{"formula": "LiAuS", "sg": "Fddd", "xc": "r2SCAN", "mean phonon frequency (Li) [cm-1]": 256, "mean phonon frequency (Au) [cm-1]": 70, "mean phonon frequency (S) [cm-1]": 256}
{"formula": "Sr2BN2Br", "sg": "R-3m", "xc": "r2SCAN", "mean phonon frequency (Sr) [cm-1]": 125, "mean phonon frequency (B) [cm-1]": 758, "mean phonon frequency (N) [cm-1]": 511, "mean phonon frequency (Br) [cm-1]": 91}
{"formula": "P-AuBr", "xc": "r²SCAN+rVV10", "mean phonon frequency (Au) [cm-1]": 77, "mean phonon frequency (Br) [cm-1]": 122}
{"formula": "Sc3Co2Si3", "sg": "Cmcm", "xc": "r2SCAN", "mean phonon frequency (Sc) [cm-1]": 209, "mean phonon frequency (Co) [cm-1]": 197, "mean phonon frequency (Si) [cm-1]": 314}
{"formula": "KGdPdO3", "sg": "C2/m", "xc": "r2SCAN", "mean phonon frequency (K) [cm-1]": 140, "mean phonon frequency (Gd) [cm-1]": 126, "mean phonon frequency (Pd) [cm-1]": 198, "mean phonon frequency (O) [cm-1]": 383}
{"formula": "In4AsP3", "sg": "Amm2", "xc": "r²SCAN+rVV10", "mean phonon frequency (In) [cm-1]": 122, "mean phonon frequency (As) [cm-1]": 181, "mean phonon frequency (P) [cm-1]": 289}
{"formula": "AuF2", "sg": "Immm", "xc": "r²SCAN+rVV10", "mean phonon frequency (Au) [cm-1]": 106, "mean phonon frequency (F) [cm-1]": 267}
{"formula": "B20 PtAl", "sg": "P213", "xc": "r2SCAN", "mean phonon frequency (Pt) [cm-1]": 108, "mean phonon frequency (Al) [cm-1]": 292}